DFT results

hybrid DFT (HSE06) gives In6PN5 (P31m, trigonal) a calculated band gap of 0.62 eV. r²SCAN+rVV10 gives Pb4SeSTe2 (P2/m) (remark: doubtful: it includes the strain energy of another functional's geometry) an energy of mixing from Pb2SeTe and Pb2STe in the R-3m structure of 2.597 meV/atom. DFT (r2SCAN) gives a neutral Al vacancy (site 2 of 2) in InAl2BP4 (P3m1) (32-atom cell) (remark: doubtful: the moment doesn't fit the electron count, so bands are partly filled on this k-mesh) a net spin moment of the cell of 0.856 μB and a largest spin moment on one atom of 0.072 μB. DFT (PBEsol) gives hafnium ruthenium boride (HfRuB) (P-62m, hexagonal) a volume of 12.7 Å³/atom.